{"formula": "WTi2SSe5", "case": "nanosheet", "xc": "GFN1-xTB (tight binding)", "mixing enthalpy ΔH_mix with respect to Ti3SSe5 and W3SSe5 in the same 2D structure [meV per atom]": 63.91}